Simulation summary

When Cu2SiTe2Se [Cmc2_1, no. 36] is calculated with r2SCAN+rVV10, the atomic volume is 24 A^3/atom. We ran r2SCAN+U on Ba5Co4MnO14 [P2_1, no. 4] and found that its atomic volume is 14 A^3/atom. When ordered AgGa0.875Al0.125O2 [R-3m, no. 166] is calculated with DFT-HSE06, the atomic volume is 12 A^3/atom. When Ba2ZnUO6 [Fm-3m, no. 225] is calculated with DFT-HSE06, the atomic volume is 15 A^3/atom. When HfV3O9 [Cc] is calculated with r2SCAN+U, the atomic volume is 17 A^3/atom. We ran DFT-r2SCAN on Y2Ir2O7 [Fd-3m] and found that its atomic volume is 12 A^3/atom. We ran DFT-r2SCAN on tulameenite (FePt2Cu) and found that its atomic volume is 14 A^3/atom. When Hf3Os3GeAs2 [P-62m, no. 189] is calculated with DFT-r2SCAN, the atomic volume is 16 A^3/atom.